{"compound": "Cl-covered Cu(111) (9.1 Cl nm⁻², added to the bare surface)", "system": "one impact of a neutral 15 eV Ar atom, incident along the normal, aimed at a point 0.1 Å from the middle of the widest gap between the top atoms, on a line that passes 0.09 Å from Cu 0.5 Å below the top and 1.39 Å from Cu 2.5 Å below the top, slab at 0 K, depths below the host's highest atom, negative above it", "method": "r2SCAN molecular dynamics", "remark": "one trajectory, not a mean", "increase in potential energy at t = 1.3 fs [eV]": -0.06, "increase in potential energy at t = 8.9 fs [eV]": -0.03, "increase in potential energy at t = 16.6 fs [eV]": 0.16, "increase in potential energy at t = 24.3 fs [eV]": 1.10, "increase in potential energy at t = 34.9 fs [eV]": 10.26, "increase in potential energy at t = 60.2 fs [eV]": 6.47}
{"compound": "amorphous oxide of In and Ga in the atomic ratio 3:1", "system": "O atom (bonded to 2 In and 1 Ga; 2.39 Å from the defect) at interstitial H (charge -1; as H on metal; nearest metals In at 1.8 Å, Ga at 2.1 Å, In at 2.7 Å, In at 2.9 Å and In at 3.3 Å)", "method": "r²SCAN", "remark": "not checked against measurements; a learned potential made the glass; usually not the lowest form at this charge; without the cell's charged background, about 0.2 eV higher per unit of positive charge; with the core hole its sign may differ", "initial-state O 1s core-level shift (CLS) from the mean O binding energy in the defect-free film [eV]": -0.29, "O 1s binding energy shift in the initial-state approximation, relative to the same atom without the defect [eV]": -0.34}
{"compound": "interstitial-type F defect near the boundary of non-crystalline Al2O3 on non-crystalline InGaZn4O7", "system": "0.3 Å into the amorphous Al2O3 from interface 1, bonded to 2 Al at charge +3, bonded to 1 Al + 1 Zn at charge -1, Fermi level at the VBM of amorphous InGaZn4O7, against F2 molecules", "method": "HISS", "remark": "one site in one model; not checked against measurements", "formation energy (q = 0) [eV]": -0.40, "formation energy (q = -1) [eV]": 0.88}
{"compound": "gaseous Cr(CO)4(NCMe)", "system": "name: (acetonitrile)tetracarbonylchromium", "method": "ωB97M-V//ωB97X-D3(BJ)", "remark": "a ground state's spin is unsure", "energy of the optimised cation relative to the vertically ionised molecule [eV]": -0.56}
{"compound": "zinc-blende InP", "space_group": "F-43m", "system": "N on P's site, neutral", "method": "r2SCAN + T-matrix", "remark": "not checked against measurements", "ν_res, lowest resonant scattering frequency of phonons, sharp or broad, from phase shifts [THz]": 2.9}
{"compound": "Si0.75Ge0.25(001) channel strained to Si with HfO2/SiO2 as gate dielectric", "system": "Si atom (bonded to 1 H at 1.47 Å, 2 Si at 2.34 to 2.35 Å and 1 Ge at 2.39 Å; bonded to the added H; 1.5 Å into the Si0.75Ge0.25 from the Si0.75Ge0.25/SiO2 interface at the channel's upper face) at a Si vacancy with added 4 H (charge 0; 3.0 Å into the Si0.75Ge0.25 from the Si0.75Ge0.25/SiO2 interface at the channel's upper face) in a stack", "method": "r2SCAN ΔSCF on HSE06 geometries", "remark": "atoms' shifts narrowly missed their lab check; one small model of the interface; the alloy is an ordered stand-in; the frozen core made Si's shifts 12% too large in test molecules", "Si 2p core-level shift (CLS) from the mean binding energy inside the Si0.75Ge0.25 in the absence of the defect [eV]": -0.13}
{"compound": "a shorted capacitor of polar (Pca21) Hf0.5Zr0.5O2 (001) between Nb(110) electrodes", "system": "8 cation planes thick, ordered alloy, bcc Nb strained to fit the film, abrupt single-domain model, polarization counted from cubic fluorite, polarized from bottom to top, with one O moved from the film's outermost layer into the electrode at the bottom interface, one per 79 Å², neutral cell", "method": "r2SCAN+rVV10", "remark": "this method missed its lab check", "energy change on moving that oxygen atom into the electrode [eV]": 0.96}
{"compound": "a single H adatom on bare ZrN(100)", "method": "rev-vdW-DF2", "remark": "not checked against measurements; the program warned about an electronic state", "E_b of the adatom relative to the free atom (negative = bound) [eV]": -2.566}
{"compound": "trigonal Ta2C", "space_group": "P-3m1, No. 164", "system": "vacancy-mediated rhenium diffusion, on Ta's site, paired with a vacancy of Ta, rich limits set by the pure elements or spontaneous vacancies, ignoring other compounds", "method": "optB86b-vdW on r2SCAN geometries", "remark": "the same calculation in r2SCAN missed its lab check; a structure wasn't relaxed in its final electronic state; diffusion in real samples may be far faster", "Q with thermal equilibrium vacancies (Ta-rich limit) [eV]": 9.08, "Q with thermal equilibrium vacancies (C-rich limit) [eV]": 8.08}
{"compound": "OH/H-terminated GaN(10-10) (OH on every top Ga, H on every top N) with 2.0 OH nm⁻² exchanged for F", "system": "0.99 nm² cell", "method": "r2SCAN+rVV10", "remark": "from a provisional projection", "arithmetic mean of the F-Ga ICOHP over added F atoms bonded to 1 Ga [eV]": -6.84, "ICOBI-derived mean bond order of F–Ga bonds formed by added F having 1 Ga in the first coordination shell": 0.63}
{"compound": "gas-phase silylation reaction BBr3 + Si2Cl6 → BBr2SiCl3 + SiBrCl3", "method": "transition-state theory with Eckart tunneling on r2SCAN-D4//ωB97X-D3(BJ)", "remark": "not checked against measurements", "log10 of the high-pressure-limit rate constant (cm³ molecule⁻¹ s⁻¹) at 100 °C": -49.6, "log10 of the high-pressure-limit rate constant (cm³ molecule⁻¹ s⁻¹) at 200 °C": -42.5, "log10 of the high-pressure-limit rate constant (cm³ molecule⁻¹ s⁻¹) at 300 °C": -37.8, "log10 of the high-pressure-limit rate constant (cm³ molecule⁻¹ s⁻¹) at 400 °C": -34.5}
{"compound": "α-cristobalite SiO2(101) with 4.9 single silanols per nm²", "system": "reaction Sn-O-H* + LaCp3 → Sn-O-La(C5H5)2* + CpH (next cycle's ligand exchange; following O-H* + SnCl4 → O-SnCl3* + HCl and then O-SnCl3* + H2O → O-SnCl2(OH)* + HCl and then O-SnCl2(OH)* + H2O → O-SnCl(OH)2* + HCl and then O-SnCl(OH)2* + H2O → O-Sn(OH)3* + HCl; the grafted Sn is bonded to one O and one OH of the surface), 1.63 nm² cell", "method": "RPBE//r2SCAN+rVV10", "remark": "r2SCAN+rVV10 missed its lab check on barriers; the starting surface has a lower form", "activation energy from the adsorbed state [eV]": 0.63, "barrier height measured from the separated reactants [eV]": 0.82, "reverse barrier height measured from the adsorbed product state [eV]": 0.64}
{"compound": "heavily Zn-doped 4H-SiC (P6_3mc) with 2.78% substitution on the C sublattice (1.3×10²¹ cm⁻³)", "system": "periodic array of neutral dopants, site beside 4 Si (hexagonal), at the undoped r2SCAN lattice, site symmetry 3m, no spin-orbit coupling", "method": "HSE06 on r2SCAN geometries", "remark": "not checked against measurements; another form is close in energy, and other methods may prefer it", "ΔE on doping, lowest split VBM level (majority spin) [eV]": -0.180, "spectral weight of the lowest majority-spin VBM-derived level [%]": 78, "majority-spin VB edge shift (doped − undoped), second-lowest split level [eV]": 1.708, "spectral weight of the 2nd-lowest sublevel of the split VB edge for majority spin [%]": 15}
{"compound": "Co(acac)2 adsorbed on Si-terminated CoSi2(111) precovered with 4.0 CH3 per nm²", "system": "1.49 nm² cell, acac: acetylacetonate", "method": "rev-vdW-DF2", "remark": "this method missed its lab check on clean surfaces; the surface itself rearranges; it binds differently on the clean surface", "change in E_ads with respect to the pristine surface (positive = less strongly bound) [eV]": 0.40}
{"compound": "beta-Ga2O3", "space_group": "C2/m, No. 12", "system": "Sn_Ga-Fe_Ga associate, charge +1, spin 5/2, on the Ga site with 6 O at a mean 2.00 Å and the Ga site with 6 O at a mean 2.00 Å, about C1 symmetry, nucleus: O with 2 Ga at 1.84 to 1.95 Å and 1 Fe at 1.93 Å, 1.93 Å from the atom with the most spin", "method": "r2SCAN on HSE06 geometries", "C_Q(¹⁷O) [MHz]": 3.94, "N↑ − N↓ in the atom's Voronoi cell [electrons]": 0.176}
{"compound": "amorphous In-Ga oxide (In:Ga = 2:1)", "system": "O atom (neighbours Ga at 1.83 Å (which has 4 O), Ga at 1.88 Å (4 O), In at 2.45 Å (7 O), In at 2.62 Å (6 O)), defect-free, quenched sample 1, 1 eV broadening, energy scale calibrated to ZnO's measured peak", "method": "LAK with a full core hole on r2SCAN geometries", "remark": "such values missed their lab check; a learned potential made the glass", "rising-edge energy at 0.25 Mb in the O K-edge absorption spectrum [eV]": 532.30, "centroid energy of the O K-edge absorption spectrum between 528 and 548 eV [eV]": 538.60, "1st peak energy in O K-XANES (of 4 peaks) [eV]": 534.0, "O K-edge NEXAFS peak energy (2nd peak out of 4) [eV]": 537.2, "energy position of peak 3 of 4 in the O K-edge absorption spectrum [eV]": 543.1, "O K-edge XANES peak energy (peak 4 of 4) [eV]": 545.8}